crystal, symmetry, case, functional, remark, result
Mg3HfNi8, Cm, "neutral Ni-on-Mg antisite (next to 3 Hf, 1 Mg and 12 Ni), 36-atom cell", r²SCAN, -, average displacement of first-nearest-neighbor atoms away from the defect site -0.039 Å; largest host-atom relaxation distance 0.181 Å
hexagonal Ga3IrTa2, "P63/mmc, no. 194", "neutral vacant Ga site (Va_Ga), cell size N_atoms = 36", r²SCAN, doubtful: the result may have an error that comes from the set-up or the analysis, average displacement of first-nearest-neighbor atoms away from the defect site -0.080 Å
Mn2Au9Ag, P4/mmm, "neutral Mn vacancy, 24-atom cell", r²SCAN, not the ground state, average displacement of first-nearest-neighbor atoms away from the defect site -0.023 Å; largest host-atom relaxation distance 0.058 Å
monoclinic W3TaSSe7, "Cm, no. 8", "neutral vacant Se site (Va_Se) (site 3 of 7), cell size N_atoms = 24", r2SCAN+D3(BJ), -, average displacement of first-nearest-neighbor atoms away from the defect site -0.129 Å; largest host-atom relaxation distance 0.162 Å
rhombohedral Zn3Mg4O7, "R3, no. 146", "neutral vacant Zn site (Va_Zn), cell size N_atoms = 28", r²SCAN, -, average displacement of first-nearest-neighbor atoms away from the defect site 0.134 Å; largest host-atom relaxation distance 0.183 Å
CaLa2Zn, P4/mmm, "neutral Ca vacancy, 32-atom cell", r²SCAN, -, average displacement of first-nearest-neighbor atoms away from the defect site -0.025 Å; largest host-atom relaxation distance 0.160 Å
tetragonal Ga3As2Sb, "P-4m2, no. 115", "neutral Sb antisite on the As site (Sb_As) (site 3 of 3), cell size N_atoms = 24", r²SCAN, -, average displacement of first-nearest-neighbor atoms away from the defect site 0.120 Å; largest host-atom relaxation distance 0.122 Å
monoclinic Sn2TiWS8, "C2/m, no. 12", "neutral vacant Sn site (Va_Sn), cell size N_atoms = 24", r²SCAN, -, average displacement of first-nearest-neighbor atoms away from the defect site -0.313 Å; largest host-atom relaxation distance 0.839 Å